DFT results

We ran PBE+D3(BJ) on BiSbTe3 [C2/m] (remark: doubtful: the gap is so narrow that the bands may be crossed or inverted) and found that its theoretical lowest direct bandgap is 0.085 eV.
When the (100) ferroelectric orthorhombic HfO2 surface (7.8 Å film) is calculated with HSE06@PBE, the theoretical lowest direct bandgap is 5.920 eV. In the lab, bulk HfO2 (phase not stated) shows a smallest direct gap of 5.9 eV.